Simulation summary

- cubic CaRhPdSn (F-43m, #216): DFT-r2SCAN V/N 18.2 Å³ per atom
- tetragonal Cs2PaI5F (I4mm, #107): r2SCAN+rVV10 main component Vzz of the EFG tensor at Cs 2.14 ×10²¹ V/m², EFG asymmetry parameter η at the Cs site 0.18, modulus of the cesium nuclear quadrupole coupling e²Qq/h 0.177 MHz, position of the highest-frequency peak in the cesium NQR spectrum 0.038 MHz, main component Vzz of the EFG tensor at F 0.32 ×10²¹ V/m², EFG asymmetry parameter η at the F site 0.00